Simulation summary

crystal, space group, case, theory, result
indium gallium telluride (InGaTe2), "I222, #23", -4.5% biaxial strain in the (001) plane, vdW-DF-C09, volume 28.2 Å³ per atom
body-centered tetragonal indium, -, -, SCAN, density of states within about 0.2 eV of the Fermi level 0.421 states/eV per atom; mean Fermi velocity 15.92 10⁵ m/s